Calculated properties

| Compound | Symmetry | Method | Result |
|---|---|---|---|
| monoclinic Ba3Zn2Ga2 | C2/m, No. 12 | r2SCAN meta-GGA | plasma frequency 2.16 eV; rms Fermi velocity ⟨v_F²⟩^(1/2) 2.72 ×10⁵ m/s; product of resistivity and mean free path 30.9 ×10⁻¹⁶ Ω m²; min. plasma freq. 1.80 eV; maximum plasma energy ħω_p 2.69 eV; ρλ along the most favorable axis 21.1 ×10⁻¹⁶ Ω m² |
| monoclinic CeCuSe2 | P21/c, No. 14 | r2SCAN meta-GGA | m_e*[010] 4.9 m₀; effective electron mass at 4° to the c direction 5.1 m₀; effective mass of conduction electrons along a direction inclined 4° to the reciprocal lattice vector a* 18 m₀ |
| monoclinic RbSe6 | C2/c, No. 15 | r²SCAN+rVV10 | ΔE_f -0.33 eV atom⁻¹ |
| cubic U4Re7Si6 | Im-3m, No. 229 | r2SCAN meta-GGA | plasma frequency 2.31 eV; rms Fermi velocity ⟨v_F²⟩^(1/2) 2.64 ×10⁵ m/s; product of resistivity and mean free path 29.5 ×10⁻¹⁶ Ω m²; spin polarization of the current -51 % |
| tetragonal Cs4OAt2 | I4/mmm, No. 139 | HSE06 hybrid DFT | calculated minimum direct band gap 1.74 eV; calculated band gap with SOC 1.71 eV; calculated lowest direct energy gap with spin–orbit effects 1.71 eV |
| monoclinic CsReCl6 | C2/c, No. 15 | r²SCAN+rVV10 | Fermi-level DOS projected onto Re 5d orbitals (per eV per Re atom) 2.50; Fermi-level DOS projected onto Cl 3p orbitals (per eV per Cl atom) 0.40 |
| orthorhombic SiSe2 | - | r²SCAN+rVV10 | energy separation between the two highest valence bands 0.69 eV |
| cubic ZrNi4Sn | F-43m, No. 216 | r2SCAN meta-GGA | V_zz(Zr) 0.00 ×10²¹ V/m²; V_zz(Ni) -6.11 ×10²¹ V/m²; asymmetry parameter of the electric field gradient at Ni 0.00; magnitude of the Ni quadrupole coupling constant 23.9 MHz; Ni NQR frequency ν_NQR (highest line) 12.0 MHz; V_zz(Sn) 0.00 ×10²¹ V/m² |